Task: estimate the HISS result for an O dangling bond (backed by two Hf) with F in place of the O near the interface of amorphous HfO2 on monolayer WS2 (in the amorphous HfO2, 1.5 Å away from interface 2) (remark: one site in one model; shallow levels aren't counted).
Answer: thermodynamically stable charge state over the entire 1L-WS2 band gap 0.00 e